According to r2SCAN meta-GGA, monoclinic RuSr3C4 (No. 12) has a visible light transmittance of a 10 nm film of 45 %.

At the r2SCAN meta-GGA level, the 193Ir nuclear gamma resonance (NGR) spectrum of orthorhombic IrLaAs2 (No. 63) shows a quadrupolar splitting for Ir of -1.90 mm/s, a main component Vzz of the EFG tensor at Ir of -11.4 ×10²¹ V/m² and an Ir-site field-gradient asymmetry parameter of 0.71.

According to r2SCAN meta-GGA, Zr3Ir2In3 (P-62m) has a main component Vzz of the EFG tensor at Ir of 26.3 ×10²¹ V/m² and an Ir-site field-gradient asymmetry parameter of 0.00.

At the r²SCAN+rVV10 shifted to the HSE06 gap level, C20H16N2O2 (P-1) shows an Abbe no. of 7.2.

At the r2SCAN meta-GGA level, a neutral silicon vacancy in bazirite (ZrBaSi3O9) (Si-rich) shows a defect formation energy without geometry optimisation of 16.45 eV and a total moment difference (final − initial) of 2 μB.

At the HSE06 + spin-orbit coupling level, free holes in tetragonal SnZrO4 (No. 119) shows a thermopower at 600 K for a doping level of 1e+18 cm⁻³ of 850 μV/K, a thermopower at 600 K for a doping level of 1e+19 cm⁻³ of 652 μV/K, a thermopower at 600 K for a doping level of 1e+20 cm⁻³ of 455 μV/K and a thermopower at 600 K for a doping level of 1e+21 cm⁻³ of 271 μV/K.

At the r2SCAN meta-GGA level, tetragonal InIrRhZr (No. 119) shows a main component Vzz of the EFG tensor at Rh of 0.36 ×10²¹ V/m².

According to r2SCAN meta-GGA, cubic AuAg3S2 (No. 214) has a main component Vzz of the EFG tensor at Au of -46.0 ×10²¹ V/m², an Au-site field-gradient asymmetry parameter of 0.00, a magnitude of e²qQ/h at the Au site of 608 MHz and an Au NQR frequency ν_NQR (highest line) of 304 MHz.

At the r²SCAN+rVV10 level, AuGe2Se2 (C2/m) shows a main component Vzz of the EFG tensor at Au of -33.0 ×10²¹ V/m², an Au-site field-gradient asymmetry parameter of 0.08, a magnitude of e²qQ/h at the Au site of 436 MHz and an Au NQR frequency ν_NQR (highest line) of 218 MHz.

At the HSE06 + spin-orbit coupling level, free holes in hexagonal GaInZn2O5 (No. 194) shows a highest power factor normalised by the relaxation time at 300 K of 18 ×10¹⁰ W/(m K² s), a highest power factor normalised by the relaxation time at 600 K of 44 ×10¹⁰ W/(m K² s) and a highest power factor normalised by the relaxation time at 900 K of 52 ×10¹⁰ W/(m K² s).

At the r²SCAN shifted to the HSE06 gap level, Ba2OsOF6 (Cc) shows a real part of the complex refractive index at 589 nm of 2.57.

At the r²SCAN+U level, monoclinic GaAu2NiO6 (No. 15) shows a magnitude of e²qQ/h at the Au site of 151 MHz and an Au NQR frequency ν_NQR (highest line) of 82.0 MHz.

At the r2SCAN meta-GGA level, hexagonal In3PtLa3Ge2 (No. 189) shows a main component Vzz of the EFG tensor at Pt of -0.01 ×10²¹ V/m².

At the r2SCAN meta-GGA level, hexagonal Pt3Co (No. 187) shows a main component Vzz of the EFG tensor at Co of -2.18 ×10²¹ V/m², a magnitude of e²qQ/h at the Co site of 22.2 MHz and a Co NQR frequency ν_NQR (highest line) of 4.75 MHz.

At the r²SCAN + spin-orbit coupling level, orthorhombic InMnYSe3 (No. 63) shows a m_orb(Mn) for M ∥ b of 0.022 μB and an orbital moment of Mn for a-axis magnetisation of 0.020 μB.

At the r2SCAN meta-GGA level, orthorhombic ScMg2PN4 (No. 31) shows a m* (hole polaron) of 7.4 mₑ.